First-principles data

formula	symmetry	system	functional	result	experiment
carbon dioxide	Pbcn	-	DD-r2SCANH	theoretical band gap 11.87 eV	-
arsenic(III) selenide	C2/m	+1% uniaxial strain along [010]	r2SCAN+D3(BJ)	theoretical band gap 0.71 eV	unstrained As2Se3 (amorphous): optical gap = 1.75 eV (approximate)
Nb1 Te4 W1	-	isolated sheet	r²SCAN	density of states within about 0.2 eV of the Fermi level 0.599 states/eV per atom	-
Ba1 Be2 F8 Na2	R-3m	-	PBE0	theoretical smallest direct gap 9.911 eV	-
Al1 Ru1 S6 Sr2	Fm-3m	-	r²SCAN	reflectance at 589 nm 26.38 %; refractive index at 589 nm 2.583; extinction coefficient at 589 nm 1.093; refractive index at 193 nm 1.920; extinction coefficient at 193 nm 1.528	-
Heusler MnNi2Sb	-	+2% uniaxial strain along [001], other dimensions held	PBEsol	density of states within about 0.2 eV of the Fermi level 0.566 states/eV per atom; mean Fermi velocity 4.405 10⁵ m/s; spin polarisation near the Fermi level -11.47 %; largest spin moment on one atom 3.531 μB; energy relative to the unstrained cell 2.347 meV/atom; uniaxial stress, positive in tension 3.039 GPa	-
Cu3 Pt2	I4/mmm	-	SevenNet-0 (machine-learned potential)	elastic constant C44 80.18 GPa; Poisson's ratio (Hill average) 0.372; longitudinal speed of sound in a polycrystal 4.060 km/s; transverse speed of sound in a polycrystal 1.833 km/s; elastic Debye temperature 258.1 K	-
Cd1 Mg2 O6 Sn3	Cm	+4.5% shear strain between [100] and [010]	r2SCAN+D3(BJ)	energy relative to the unstrained cell 0.864 meV/atom; shear stress 0.368 GPa	-
Pt2 S8 V1 Zr1	P3m1	at 1.5 GPa	r2SCAN+D3(BJ)	change in volume -3.675 %	-
Ag1 I1 Mg2 O6	R3	-	r²SCAN	volume 11.2 Å³ per atom	-
cubic perovskite TlNiF3	-	+2% biaxial strain in the (110) plane	r2SCAN+rVV10	largest spin moment on one atom 1.745 μB	-
At1 Lu3 O4	P4/mmm	-	HSE06	theoretical smallest direct gap 2.758 eV; median energy of the optical transitions 8.342 eV	-